Formula; Space group; System; experiment; Method; Result
HfGeAs2; P4/nmm; -; -; r²SCAN+rVV10; "density 8.93 g/cm³; energy above competing phases 136 meV/atom; cohesive energy 4.74 eV/atom; states at Fermi level 0.24 per eV per atom"
tetragonal Co8Ni6Pd3Cu11; P4/mmm, No. 123; -; -; r²SCAN; "density 9.55 g/cm³; energy above competing phases 32 meV/atom; cohesive energy 4.34 eV/atom; states at Fermi level 0.53 per eV per atom"
CuAl2O4; Imma; -; CuAl2O4 (spinel, Fd-3m): density 4.55 g/cm³ (X-ray density); r²SCAN+U; "density 4.59 g/cm³; energy above competing phases 62 meV/atom"
Mn2Be17; R-3m; -; -; r²SCAN; "density 2.72 g/cm³; energy above competing phases -10 meV/atom; cohesive energy 3.83 eV/atom; states at Fermi level 0.12 per eV per atom"
monoclinic NiCoScF7; Cc, No. 9; -; -; r²SCAN+U; "density 4.07 g/cm³; energy above competing phases 36 meV/atom"
orthorhombic Pb2Ta2O7 (lead pyrotantalate); Cmc21, No. 36; non-spin-polarized; -; r²SCAN; "density 9.47 g/cm³; cohesive energy 6.23 eV/atom"
Re; R-3c; -; "Re (P63/mmc): cohesive energy 187 kcal/mol (300 K, heat of atomization); Re (hcp, P63/mmc): density 21 g/cm³ (293 K)"; r²SCAN; "density 20.49 g/cm³; cohesive energy 7.35 eV/atom; states at Fermi level 0.895 per eV per atom"
tetragonal Ca2C; P42/mnm, No. 136; -; -; r²SCAN+rVV10; "density 2.15 g/cm³; energy above competing phases 385 meV/atom; cohesive energy 3.83 eV/atom; states at Fermi level 0.17 per eV per atom"